Computed values

[PBE+D3(BJ)] fcc potassium, neutral single vacancy (VK), periodic cell with 27 atoms: density of states within about 0.4 eV of the Fermi energy = 0.755 states/eV per atom
[PBE] Nb2TeSSe2, sheet: computed E_gap = 0.0 eV
[r2SCAN] CaMgO4 in P2_1/c, monoclinic: computed smallest direct gap = 4.223 eV
[PBE] FeB-type hafnium monosilicide, neutral vacant hafnium site (VHf), periodic cell with 32 atoms: density of states within about 0.4 eV of the Fermi energy = 0.366 states/eV per atom
[LDA] WSeTe in R3m, sheet, 4 layers (remark: doubtful: the smearing may have much effect on the result): VBM depth below vacuum = 3.4 eV
[PBEsol] Fe3Co4Ni in Amm2, orthorhombic: theoretical density = 8.969 g/cc, ⟨dNN⟩ = 2.435 Å, cell length a = 4.078 Å, b-axis length = 4.901 Å, unit-cell edge length c = 8.558 Å, mean interatomic distance between cobalt and its 12 nearest neighbouring atoms = 2.471 Å
[PBE] 1T-HfSe2 in P-3m1, sheet, 3 layers: VBM depth below vacuum = 5.4 eV
[HSEsol] Ag3In2BiO6 in C2/m, (010) surface, 15.3 Å film: computed smallest direct gap = 2.656 eV
[LDA] ScBi2FeO6 in R3, rhombohedral (remark: not the ground state): net magnetic moment μ = 0.5 μB per atom
[PET-OMat-S (machine-learned potential)] Cu2GaBi in P-6m2, hexagonal, antimony replacing bismuth (SbBi), 1 out of 8: energy of substitution = -0.4 eV
[LDA] Ga5P2As3(11-20) surface in R3m, rhombohedral, film 6.0 angstroms in thickness (remark: doubtful: it includes the strain energy of another functional's geometry): surface energy σ = 0.9 J m-2
[PBEsol] Ge3STe2 in Cm: computed E_gap = 0.4 eV